DFT results

compound	symmetry	system	method	remark	result
Cu2CdGeS3Se	Cm	-	HSE03	-	computed smallest direct gap 1.270 eV; hole mass (harmonic mean over directions) 0.436 m_e
RhIr$_{3}$Ta$_{12}$	Fm$\bar{3}$	-	PET-OMat-S (machine-learned potential)	-	transverse speed of sound in a polycrystal 2.401 km/s; elastic Debye temperature 309.3 K
In$_{2}$S$_{3}$	Fddd	(010) face, 10.7 Å film	mBEEF	-	electron affinity 4.99 eV
FeCr$_{4}$	C2/m	-	DFT (PBEsol)	without LO-TO splitting	top optical phonon 323 cm⁻¹
ZrScSi	P4/nmm	V$_\text{Sc}^{×}$, 24-atom cell	vdW-DF3-opt2	-	density of states within about 0.4 eV of the Fermi level 0.855 states/eV per atom
CuCo	R$\bar{3}$m	(11$\bar{2}$0) face, 3.7 Å film	r2SCAN meta-GGA	-	mean distance to the nearest neighbour 2.355 Å; distance between the film's outermost nuclei 2.442 Å; shortest distance between two atoms 2.199 Å
Sn$_{2}$Mg	P$\bar{6}$2m	Au$_\text{Mg}$, 1 in 12	SG4	doubtful	substitution energy -0.17 eV
Y$_{6}$AsPSb$_{4}$	Cmmm	-	r2SCAN meta-GGA	-	transverse speed of sound in a polycrystal 2.833 km/s; elastic Debye temperature 308.2 K